Calculated properties

Rb2SiP2 (space group Ibam) by r2SCAN+rVV10 => mean refractive index change per unit pressure 15.70 10⁻³ per GPa, maximum M_2 (longitudinal acoustic mode) 21.91 10⁻¹⁵ s³/kg, highest value of the Brillouin figure n⁷p²/(ρv) 731 10⁻⁹ m² s/kg
K2OsONI5 (space group Pnma) by r2SCAN+rVV10 => mean refractive index change per unit pressure 77.55 10⁻³ per GPa, max. stress optical coefficient (SOC) 45.8 per TPa, maximum M_2 (longitudinal acoustic mode) 243.56 10⁻¹⁵ s³/kg, highest value of the Brillouin figure n⁷p²/(ρv) 1245.8 10⁻⁹ m² s/kg
KNaNb2O6 (space group R3) by r2SCAN+rVV10 => mean refractive index change per unit pressure 9.05 10⁻³ per GPa, maximum M_2 (longitudinal acoustic mode) 25.63 10⁻¹⁵ s³/kg, highest value of the Brillouin figure n⁷p²/(ρv) 1383.2 10⁻⁹ m² s/kg
cesium rubidium potassium iodide (Cs3RbKI5) (space group R3m) by r2SCAN+rVV10 => mean refractive index change per unit pressure 41.10 10⁻³ per GPa, max. stress optical coefficient (SOC) 35.1 per TPa, maximum M_2 (longitudinal acoustic mode) 41.29 10⁻¹⁵ s³/kg, highest value of the Brillouin figure n⁷p²/(ρv) 292.4 10⁻⁹ m² s/kg
BiPO4 (space group I41/amd) by r2SCAN meta-GGA => mean refractive index change per unit pressure -0.25 10⁻³ per GPa, max. stress optical coefficient (SOC) 52.85 per TPa, maximum M_2 (longitudinal acoustic mode) 1.67 10⁻¹⁵ s³/kg, highest value of the Brillouin figure n⁷p²/(ρv) 65.9 10⁻⁹ m² s/kg
Cs2TeBr6 (space group P-3m1) by r2SCAN+rVV10 => mean refractive index change per unit pressure 70.44 10⁻³ per GPa, max. stress optical coefficient (SOC) 47.1 per TPa, maximum M_2 (longitudinal acoustic mode) 165.58 10⁻¹⁵ s³/kg, highest value of the Brillouin figure n⁷p²/(ρv) 1196.2 10⁻⁹ m² s/kg
rubidium silver sulfide (RbAg3S2) (space group P-3m1) by r2SCAN+rVV10 => mean refractive index change per unit pressure 106.85 10⁻³ per GPa, max. stress optical coefficient (SOC) 171.5 per TPa, maximum M_2 (longitudinal acoustic mode) 810.02 10⁻¹⁵ s³/kg, highest value of the Brillouin figure n⁷p²/(ρv) 1407.1 10⁻⁹ m² s/kg
TlAgTeO3 (space group Iba2) by r2SCAN+rVV10 => mean refractive index change per unit pressure 51.33 10⁻³ per GPa, max. stress optical coefficient (SOC) 38.8 per TPa, maximum M_2 (longitudinal acoustic mode) 184.41 10⁻¹⁵ s³/kg, highest value of the Brillouin figure n⁷p²/(ρv) 1803.7 10⁻⁹ m² s/kg
KBa2NH2 (space group R-3m) by r2SCAN+rVV10 => mean refractive index change per unit pressure 25.22 10⁻³ per GPa, max. stress optical coefficient (SOC) 72.66 per TPa, maximum M_2 (longitudinal acoustic mode) 48.3 10⁻¹⁵ s³/kg, highest value of the Brillouin figure n⁷p²/(ρv) 907.2 10⁻⁹ m² s/kg
gold aluminum sulfide (AuAlS2) (space group R-3m) by r2SCAN+rVV10 => mean refractive index change per unit pressure 14.48 10⁻³ per GPa, max. stress optical coefficient (SOC) 33.4 per TPa, maximum M_2 (longitudinal acoustic mode) 28.68 10⁻¹⁵ s³/kg, highest value of the Brillouin figure n⁷p²/(ρv) 701 10⁻⁹ m² s/kg
Rb2MoSe4 (space group Pnma) by r2SCAN+rVV10 => mean refractive index change per unit pressure 104.96 10⁻³ per GPa, max. stress optical coefficient (SOC) 84.32 per TPa, maximum M_2 (longitudinal acoustic mode) 518.5 10⁻¹⁵ s³/kg, highest value of the Brillouin figure n⁷p²/(ρv) 3674.9 10⁻⁹ m² s/kg
Ca2AsCl (space group R-3m) by r2SCAN+rVV10 => mean refractive index change per unit pressure 23.83 10⁻³ per GPa, max. stress optical coefficient (SOC) 12.7 per TPa, maximum M_2 (longitudinal acoustic mode) 29.9 10⁻¹⁵ s³/kg, highest value of the Brillouin figure n⁷p²/(ρv) 894.6 10⁻⁹ m² s/kg
Mg2ScSbO6 (space group R3) by r2SCAN meta-GGA => mean refractive index change per unit pressure -1.27 10⁻³ per GPa, max. stress optical coefficient (SOC) 3.54 per TPa, maximum M_2 (longitudinal acoustic mode) 0.67 10⁻¹⁵ s³/kg, highest value of the Brillouin figure n⁷p²/(ρv) 6.0 10⁻⁹ m² s/kg
rubidium thallium chromium oxide (RbTlCr2O8) (space group C2/m) by r2SCAN+rVV10 => mean refractive index change per unit pressure 41.92 10⁻³ per GPa, max. stress optical coefficient (SOC) 14.76 per TPa, maximum M_2 (longitudinal acoustic mode) 71.21 10⁻¹⁵ s³/kg, highest value of the Brillouin figure n⁷p²/(ρv) 580 10⁻⁹ m² s/kg
Zn(NO3)2 (space group Pa-3) by r2SCAN meta-GGA => mean refractive index change per unit pressure 7.58 10⁻³ per GPa, max. stress optical coefficient (SOC) 43.66 per TPa, maximum M_2 (longitudinal acoustic mode) 5.45 10⁻¹⁵ s³/kg, highest value of the Brillouin figure n⁷p²/(ρv) 170.8 10⁻⁹ m² s/kg
fluorite ZrO2 by r2SCAN+rVV10 => mean refractive index change per unit pressure -0.84 10⁻³ per GPa, max. stress optical coefficient (SOC) 4.7 per TPa, maximum M_2 (longitudinal acoustic mode) 0.96 10⁻¹⁵ s³/kg, highest value of the Brillouin figure n⁷p²/(ρv) 103.4 10⁻⁹ m² s/kg
KSbS2 (space group C2/c) by r2SCAN+rVV10 => mean refractive index change per unit pressure 71.10 10⁻³ per GPa, maximum M_2 (longitudinal acoustic mode) 249.61 10⁻¹⁵ s³/kg, highest value of the Brillouin figure n⁷p²/(ρv) 3456 10⁻⁹ m² s/kg
barium indium tantalum oxide (Ba2InTaO6) (space group Fm-3m) by r2SCAN+rVV10 => mean refractive index change per unit pressure -0.56 10⁻³ per GPa, max. stress optical coefficient (SOC) 2.6 per TPa, maximum M_2 (longitudinal acoustic mode) 0.35 10⁻¹⁵ s³/kg, highest value of the Brillouin figure n⁷p²/(ρv) 2.9 10⁻⁹ m² s/kg
CsBr2Cl (space group Pnma) by r2SCAN+rVV10 => mean refractive index change per unit pressure 60.71 10⁻³ per GPa, max. stress optical coefficient (SOC) 155.7 per TPa, maximum M_2 (longitudinal acoustic mode) 191.26 10⁻¹⁵ s³/kg, highest value of the Brillouin figure n⁷p²/(ρv) 2010.4 10⁻⁹ m² s/kg
orthorhombic CaGeO3 perovskite by r2SCAN meta-GGA => mean refractive index change per unit pressure -4.05 10⁻³ per GPa, max. stress optical coefficient (SOC) 2.92 per TPa, maximum M_2 (longitudinal acoustic mode) 2.06 10⁻¹⁵ s³/kg, highest value of the Brillouin figure n⁷p²/(ρv) 84.0 10⁻⁹ m² s/kg
CsZnPS4 (space group I-4) by r2SCAN+rVV10 => mean refractive index change per unit pressure 64.16 10⁻³ per GPa, maximum M_2 (longitudinal acoustic mode) 143.95 10⁻¹⁵ s³/kg, highest value of the Brillouin figure n⁷p²/(ρv) 1066 10⁻⁹ m² s/kg
thallium barium protactinium oxide (TlBa2PaO6) (space group C2/m) by r2SCAN meta-GGA => mean refractive index change per unit pressure -2.89 10⁻³ per GPa, max. stress optical coefficient (SOC) 18.16 per TPa, maximum M_2 (longitudinal acoustic mode) 2.60 10⁻¹⁵ s³/kg, highest value of the Brillouin figure n⁷p²/(ρv) 62.9 10⁻⁹ m² s/kg
K2NaAlAs2 (space group Ibam) by r2SCAN+rVV10 => mean refractive index change per unit pressure -7.97 10⁻³ per GPa, max. stress optical coefficient (SOC) 28.96 per TPa, maximum M_2 (longitudinal acoustic mode) 15.31 10⁻¹⁵ s³/kg, highest value of the Brillouin figure n⁷p²/(ρv) 69.2 10⁻⁹ m² s/kg
KAlSiTe4 (space group P4/nbm) by r2SCAN+rVV10 => mean refractive index change per unit pressure 112.57 10⁻³ per GPa, max. stress optical coefficient (SOC) 79.89 per TPa, maximum M_2 (longitudinal acoustic mode) 338.75 10⁻¹⁵ s³/kg, highest value of the Brillouin figure n⁷p²/(ρv) 4010 10⁻⁹ m² s/kg
Rb2Tl2GeO4 (space group P21/c) by r2SCAN+rVV10 => mean refractive index change per unit pressure 42.25 10⁻³ per GPa, highest value of the Brillouin figure n⁷p²/(ρv) 611.7 10⁻⁹ m² s/kg
chalcopyrite LiGaTe2 by r2SCAN+rVV10 => mean refractive index change per unit pressure 12.42 10⁻³ per GPa, max. stress optical coefficient (SOC) 47 per TPa, maximum M_2 (longitudinal acoustic mode) 11.6 10⁻¹⁵ s³/kg, highest value of the Brillouin figure n⁷p²/(ρv) 280.8 10⁻⁹ m² s/kg
cesium indium telluride (CsInTe2) (space group I4/mcm) by r2SCAN+rVV10 => mean refractive index change per unit pressure 63.93 10⁻³ per GPa, max. stress optical coefficient (SOC) 74.4 per TPa, maximum M_2 (longitudinal acoustic mode) 170.28 10⁻¹⁵ s³/kg, highest value of the Brillouin figure n⁷p²/(ρv) 1644.1 10⁻⁹ m² s/kg
potassium platinum hydride (K2PtH4) (space group P42/mnm) by r2SCAN+rVV10 => mean refractive index change per unit pressure 21.53 10⁻³ per GPa, max. stress optical coefficient (SOC) 7.1 per TPa, maximum M_2 (longitudinal acoustic mode) 12.48 10⁻¹⁵ s³/kg, highest value of the Brillouin figure n⁷p²/(ρv) 113.8 10⁻⁹ m² s/kg
rubidium oxide (Rb2O2) (space group Immm) by r2SCAN+rVV10 => mean refractive index change per unit pressure 10.40 10⁻³ per GPa, max. stress optical coefficient (SOC) 9.5 per TPa, maximum M_2 (longitudinal acoustic mode) 5.57 10⁻¹⁵ s³/kg, highest value of the Brillouin figure n⁷p²/(ρv) 99.4 10⁻⁹ m² s/kg
RbAu(SeO4)2 (space group C2/m) by r2SCAN+rVV10 => mean refractive index change per unit pressure 22.78 10⁻³ per GPa, max. stress optical coefficient (SOC) 18.43 per TPa, maximum M_2 (longitudinal acoustic mode) 29.7 10⁻¹⁵ s³/kg, highest value of the Brillouin figure n⁷p²/(ρv) 363.9 10⁻⁹ m² s/kg
K2TlSbS3 (space group P213) by DFT (PBEsol) => mean refractive index change per unit pressure 151.85 10⁻³ per GPa, max. stress optical coefficient (SOC) 75.95 per TPa, maximum M_2 (longitudinal acoustic mode) 513.53 10⁻¹⁵ s³/kg, highest value of the Brillouin figure n⁷p²/(ρv) 3830.5 10⁻⁹ m² s/kg
CsSrPSe2S2 (space group Pnma) by r2SCAN+rVV10 => mean refractive index change per unit pressure 46.95 10⁻³ per GPa, max. stress optical coefficient (SOC) 16.51 per TPa, maximum M_2 (longitudinal acoustic mode) 70.3 10⁻¹⁵ s³/kg, highest value of the Brillouin figure n⁷p²/(ρv) 900.9 10⁻⁹ m² s/kg